Computed values

- a-In-Ga-O (cation ratio In:Ga = 2:1), O atom (bonded to 1 In and 2 Ga; to 2 In and 2 Ga without the defect; 3.51 Å from the defect) at interstitial H (charge -1; as a hydroxyl; nearest metals Ga at 2.5 Å, In at 2.5 Å, In at 2.9 Å, In at 2.9 Å and Ga at 2.9 Å): DFT-r2SCAN (remark: such values missed their lab check; a learned potential made the glass; metals trap two of the electrons, and in HSE06 such forms are almost never as stable as charge +1; includes a lasting rearrangement of the glass) ¹⁷O quadrupole coupling constant (C_Q) 5.04 MHz, quadrupolar asymmetry parameter ηQ 0.40
- amorphous-phase Ga2O3, O atom (bonded to 3 Ga; 3.61 Å from the defect) at interstitial H (charge +1; as a hydroxyl; nearest metals Ga at 2.4 Å, Ga at 2.7 Å, Ga at 3.1 Å, Ga at 3.3 Å and Ga at 3.3 Å): DFT-r2SCAN (remark: such values missed their lab check; a learned potential made the glass) ¹⁷O quadrupole coupling constant (C_Q) 6.22 MHz, quadrupolar asymmetry parameter ηQ 0.06
- amorphous In-Ga-Zn-O (In:Ga:Zn = 1:2:1), O atom (bonded to 2 In and 1 Ga at 1.85 to 2.12 Å), pristine structure from quench run 5: r²SCAN with semicore states (remark: such values missed their lab check; a learned potential made the glass) ¹⁷O quadrupole coupling constant (C_Q) -3.48 MHz
- amorphous In-Ga-Zn-O (In:Ga:Zn = 1:4:1), O atom (bonded to 3 Ga; 2.89 Å from the defect) at an O vacancy with one H 2.6 Å away (charge -1; as H on metal; the missing O was bonded to 1 In and 2 Ga; the metals nearest to the vacant site are Ga at 1.4 Å, In at 1.9 Å, Ga at 2.1 Å, Zn at 3.1 Å and Ga at 3.4 Å): LAK on r²SCAN geometries (remark: such values missed their lab check; a learned potential made the glass; metals trap two of the electrons, and in HSE06 such forms are almost never as stable as charge +1) ¹⁷O quadrupole coupling constant (C_Q) 5.34 MHz
- amorphous In2O3, O atom (bonded to 3 In; 2.79 Å from the defect) at interstitial H (charge +1; as a hydroxyl; nearest metals In at 2.7 Å, In at 2.7 Å, In at 2.7 Å, In at 3.2 Å and In at 3.8 Å): DFT-r2SCAN (remark: such values missed their lab check; a learned potential made the glass; the structure isn't a minimum in HSE06) ¹⁷O quadrupole coupling constant (C_Q) 5.20 MHz, quadrupolar asymmetry parameter ηQ 0.24
- a-Ga-Zn-O (cation ratio Ga:Zn = 1:5), O atom (bonded to 4 Zn at 1.94 to 2.06 Å) (the lower in coupling of 2 such), pristine structure from quench run 4: r²SCAN with semicore states (remark: such values missed their lab check; a learned potential made the glass; the sign means little, as η is near 1) ¹⁷O quadrupole coupling constant (C_Q) -2.92 MHz
- a-Ga-Zn-O (cation ratio Ga:Zn = 5:1), O atom (neighbours Ga at 1.81 Å (which has 4 O), Ga at 1.82 Å (4 O), Zn at 2.07 Å (4 O); 3.41 Å from the defect) at an O vacancy (charge 0; the missing O was bonded to 2 Ga and 1 Zn; nearest metals Ga at 1.2 Å, Ga at 1.6 Å, Zn at 2.5 Å, Ga at 3.1 Å and Ga at 3.3 Å): DFT-r2SCAN (remark: such values missed their lab check; a learned potential made the glass) ¹⁷O quadrupole coupling constant (C_Q) -5.54 MHz, quadrupolar asymmetry parameter ηQ 0.68
- amorphous In-Ga-Zn-O (In:Ga:Zn = 1:3:2), O atom (bonded to 1 In, 1 Ga and 1 Zn; to 1 In, 2 Ga and 1 Zn without the defect; 2.78 Å from the defect) at an O vacancy (charge 0; the missing O was bonded to 1 Ga and 3 Zn; nearest metals Zn at 1.2 Å, Ga at 1.4 Å, Zn at 3.0 Å, Zn at 3.2 Å and Ga at 3.2 Å): LAK on r²SCAN geometries (remark: such values missed their lab check; a learned potential made the glass; includes a lasting rearrangement of the glass) ¹⁷O quadrupole coupling constant (C_Q) 2.23 MHz
- amorphous In-Zn oxide (In:Zn = 1:5), O atom (bonded to 1 In and 3 Zn; 2.28 Å from the defect) at interstitial H (charge +1; as a hydroxyl; nearest metals Zn at 2.4 Å, Zn at 2.4 Å, Zn at 2.5 Å, Zn at 2.8 Å and Zn at 2.8 Å): HSE06 on r²SCAN geometries (remark: such values missed their lab check; a learned potential made the glass) ¹⁷O quadrupole coupling constant (C_Q) -3.01 MHz
- amorphous In-Ga-Zn-O (In:Ga:Zn = 2:1:3), O atom (bonded to 4 Zn; 3.05 Å from the defect) at an O vacancy (charge +2; the missing O was bonded to 1 In, 1 Ga and 2 Zn; nearest metals Zn at 2.2 Å, Ga at 2.3 Å, Zn at 2.4 Å, In at 2.6 Å and Zn at 3.4 Å): DFT-r2SCAN (remark: such values missed their lab check; a learned potential made the glass) ¹⁷O quadrupole coupling constant (C_Q) -1.81 MHz, quadrupolar asymmetry parameter ηQ 0.72
- amorphous In-Ga-Zn-O (In:Ga:Zn = 3:1:1), O atom (bonded to 2 In and 1 Zn; 3.32 Å from the defect) at an O vacancy with one H 2.2 Å away (charge -1; as H on metal; the missing O was bonded to 2 In and 1 Zn; the metals nearest to the vacant site are In at 1.6 Å, Zn at 1.7 Å, In at 2.4 Å, Ga at 3.3 Å and In at 3.5 Å): DFT-r2SCAN (remark: such values missed their lab check; a learned potential made the glass; it may ionize in a larger cell; metals trap two of the electrons, and in HSE06 such forms are almost never as stable as charge +1) ¹⁷O quadrupole coupling constant (C_Q) 5.20 MHz, quadrupolar asymmetry parameter ηQ 0.47
- a-In-Zn-O (cation ratio In:Zn = 5:1), O atom (bonded to 4 In; 3.44 Å from the defect) at interstitial H (charge -1; as a hydroxyl; nearest metals Zn at 2.6 Å, In at 2.6 Å, In at 2.7 Å, In at 2.8 Å and In at 2.8 Å): LAK on r²SCAN geometries (remark: such values missed their lab check; a learned potential made the glass; it may ionize in a larger cell; metals trap two of the electrons, and in HSE06 such forms are almost never as stable as charge +1; includes a lasting rearrangement of the glass) ¹⁷O quadrupole coupling constant (C_Q) -3.84 MHz
- a-Ga-Zn-O (cation ratio Ga:Zn = 2:1), O atom (bonded to 2 Ga and 1 Zn; 3.90 Å from the defect) at interstitial H (charge -1; as a hydroxyl; nearest metals Ga at 2.4 Å, Ga at 2.4 Å, Ga at 2.6 Å, Ga at 2.9 Å and Ga at 3.0 Å): LAK on r²SCAN geometries (remark: such values missed their lab check; a learned potential made the glass; metals trap two of the electrons; includes a lasting rearrangement of the glass) ¹⁷O quadrupole coupling constant (C_Q) 5.45 MHz
- amorphous Ga-Zn oxide (Ga:Zn = 1:1), O atom (bonded to 2 Ga and 1 Zn; 2.24 Å from the defect) at interstitial H (charge -1; as H on metal; nearest metals Ga at 1.5 Å, Zn at 2.8 Å, Zn at 2.9 Å, Ga at 3.1 Å and Ga at 3.2 Å): LAK on r²SCAN geometries (remark: such values missed their lab check; a learned potential made the glass; usually not the lowest form at this charge) ¹⁷O quadrupole coupling constant (C_Q) 4.54 MHz
- a-In-Zn-O (cation ratio In:Zn = 1:1), O atom (bonded to 3 In at 2.08 to 2.13 Å), pristine structure from quench run 6: r²SCAN with semicore states (remark: such values missed their lab check; a learned potential made the glass) ¹⁷O quadrupole coupling constant (C_Q) 5.23 MHz
- a-In-Ga-O (cation ratio In:Ga = 1:1), O atom (bonded to 4 In at 2.11 to 2.33 Å), pristine structure from quench run 8: LAK on r²SCAN geometries (remark: such values missed their lab check; a learned potential made the glass) ¹⁷O quadrupole coupling constant (C_Q) -1.51 MHz
- a-In-Ga-O (cation ratio In:Ga = 1:2), O atom (bonded to 1 In and 2 Ga; 3.85 Å from the defect) at an O vacancy (charge +2; the missing O was bonded to 1 In and 2 Ga; nearest metals Ga at 1.7 Å, Ga at 2.0 Å, In at 2.5 Å, Ga at 3.0 Å and Ga at 3.0 Å): LAK on r²SCAN geometries (remark: such values missed their lab check; a learned potential made the glass) ¹⁷O quadrupole coupling constant (C_Q) 5.05 MHz
- a-In-Zn-O (cation ratio In:Zn = 1:2), O atom (bonded to 1 In and 3 Zn; 3.06 Å from the defect) at an O vacancy holding one H (charge -1; as H on metal; the missing O was bonded to 4 Zn; nearest metals Zn at 1.7 Å, Zn at 1.8 Å, Zn at 2.3 Å, Zn at 3.2 Å and Zn at 3.4 Å): HSE06 on r²SCAN geometries (remark: such values missed their lab check; a learned potential made the glass; it may ionize in a larger cell; metals trap two of the electrons, and in HSE06 such forms are almost never as stable as charge +1; includes a lasting rearrangement of the glass) ¹⁷O quadrupole coupling constant (C_Q) 2.55 MHz
- amorphous In-Ga-Zn-O (In:Ga:Zn = 1:1:4), O atom (bonded to 1 Ga and 2 Zn; 3.65 Å from the defect) at an O vacancy holding two H (charge +2; as one H on metal and a hydroxyl; the missing O was bonded to 2 In and 2 Zn; nearest metals In at 1.9 Å, Zn at 2.1 Å, Zn at 2.2 Å, Ga at 3.1 Å and In at 3.2 Å): DFT-r2SCAN (remark: such values missed their lab check; a learned potential made the glass) ¹⁷O quadrupole coupling constant (C_Q) 5.13 MHz, quadrupolar asymmetry parameter ηQ 0.44
- amorphous In-Ga-Zn-O (In:Ga:Zn = 5:1:6), O atom (bonded to 4 In; 2.88 Å from the defect) at interstitial H (charge +1; as a hydroxyl; nearest metals Ga at 2.6 Å, In at 2.7 Å, In at 2.8 Å, In at 2.9 Å and Zn at 3.3 Å): HSE06 on r²SCAN geometries (remark: such values missed their lab check; a learned potential made the glass) ¹⁷O quadrupole coupling constant (C_Q) 2.30 MHz
- amorphous In-Ga-Zn-O (In:Ga:Zn = 1:1:2), O atom (bonded to 1 In, 1 Ga and 1 Zn; 3.44 Å from the defect) at an O vacancy (charge +2; the missing O was bonded to 1 Ga and 2 Zn; nearest metals Zn at 2.4 Å, Zn at 2.5 Å, Ga at 3.0 Å, Zn at 3.1 Å and Ga at 3.3 Å): HSE06 on r²SCAN geometries (remark: such values missed their lab check; a learned potential made the glass) ¹⁷O quadrupole coupling constant (C_Q) 6.24 MHz
- amorphous In-Ga-Zn-O (In:Ga:Zn = 2:1:1), O atom (neighbours Ga at 1.87 Å (which has 4 O), In at 2.14 Å (6 O), In at 2.24 Å (5 O), In at 2.32 Å (4 O); 2.65 Å from the defect) at an O vacancy with one H 2.9 Å away (charge -1; as H on metal; the missing O was bonded to 2 In, 1 Ga and 1 Zn; the metals nearest to the vacant site are Ga at 1.6 Å, In at 1.9 Å, Zn at 2.3 Å, In at 2.3 Å and Zn at 3.0 Å): HSE06 on r²SCAN geometries (remark: such values missed their lab check; a learned potential made the glass; it may ionize in a larger cell; metals trap two of the electrons, and in HSE06 such forms are almost never as stable as charge +1) ¹⁷O quadrupole coupling constant (C_Q) -2.44 MHz, quadrupolar asymmetry parameter ηQ 0.80
- amorphous In-Ga-Zn-O (In:Ga:Zn = 2:3:1), O atom (bonded to 2 In and 2 Ga; 3.52 Å from the defect) at an O vacancy (charge +2; the missing O was bonded to 4 In; nearest metals In at 2.2 Å, In at 2.4 Å, In at 2.6 Å, Ga at 2.7 Å and In at 2.8 Å): LAK on r²SCAN geometries (remark: such values missed their lab check; a learned potential made the glass; the sign means little, as η is near 1) ¹⁷O quadrupole coupling constant (C_Q) 2.65 MHz
- amorphous In-Zn oxide (In:Zn = 2:1), O atom (bonded to 3 In and 1 Zn at 1.96 to 2.30 Å), defect-free, quenched sample 5: r²SCAN with semicore states (remark: such values missed their lab check; a learned potential made the glass; the sign means little, as η is near 1) ¹⁷O quadrupole coupling constant (C_Q) 1.71 MHz